At the rev-vdW-DF2 level, the band of the antisymmetric deformation of CH3 bonded to Si (4 modes per cell) at the reacting site after the step O-H* + SiMe3(OMe) → O-SiMe2(OMe)* + CH4 on (101) surface of α-cristobalite SiO₂ with 4.9 Q³ silanols/nm² (1.6 nm² cell) (remark: not checked against measurements; the product may have lower forms) shows an IR intensity per cell with the field normal to the surface of 6.3 km/mol.